Simulation summary

## ordered Ge₀.₅Si₀.₅C [No. 187], +2.25% shear, axes [112̄0] and [0001]
r²SCAN+rVV10 results
calculated minimum direct band gap: 1.857 eV